DFT results

HSE06@PBE predicts that a (010) film of InGaAlAs3 (about 10 Å thick ({100} on the underlying tetragonal axes), with Sb for the outermost As) has a calculated bandgap energy of 0.86 eV.

r2SCAN meta-GGA predicts that TaMoCo2 (Pmmm) has a calculated bandgap energy of 0.00 eV.

r2SCAN meta-GGA predicts that PdCo<sub>3</sub>Si<sub>4</sub> (#146) has a calculated bandgap energy of 0.00 eV.

GGA-PBEsol gives the (100) surface of PtNi3 (C2/m) (4.2 Å film) a calculated bandgap energy of 0.00 eV.

HSE06 hybrid DFT predicts that TiHfO<sub>4</sub>(100) surface (#113) (t<sub>film</sub> = 9.5 Å) has a calculated bandgap energy of 4.62 eV. In the lab, TiHfO4 (orthorhombic, Pbcn) shows an optical gap of 3.42 eV (film, as deposited, indirect allowed transition, XPS Hf:Ti 0.48:0.52, optical absorption).

GGA-PBEsol predicts that Cu3ZnO4 (Pmmm) has a calculated bandgap energy of 0.00 eV.

GGA-PBE predicts that β-TaNO(001) surface (t<sub>film</sub> = 7.7 Å) has a calculated bandgap energy of 1.92 eV. In the lab, bulk TaNO (P21/c) shows a band gap of 2.5 eV (approximate value).

PBE0@PBE predicts that a 2D sheet of 1T-SnSe<sub>2</sub> (#164) (3-layer-thick film) has a calculated bandgap energy of 1.90 eV. Measurements on bulk SnSe2 (P-3m1) find a band gap of 1.0 eV.

HSE06@PBE predicts that Zn<sub>4</sub>SnO<sub>5</sub> (#82) has a calculated bandgap energy of 1.72 eV.

HSEsol predicts that In<sub>3</sub>ScSi<sub>4</sub>O<sub>14</sub> (#5) has a calculated bandgap energy of 4.96 eV.

DFT-LDA predicts that a 2D sheet of PtSnS<sub>4</sub> (#12) (2-layer-thick film) has a calculated bandgap energy of 0.87 eV.

BLYP gives BaSrHfZrO6 (I-4) a calculated bandgap energy of 3.67 eV.